Q: What does TASK give for a C dangling bond (backed by three Si) near the interface of SiO2 on the polar faces of 4H-SiC (model 2) (0.9 Å into the 4H-SiC from interface 2, the C face, (000-1), of 4H-SiC against SiO2) (remark: one site in one model; the same calculation in HSE06 failed its lab check)?
A: The Fermi level above the 4H-SiC VBM at which charge states 0 and -1 have equal formation energy is 1.36 eV.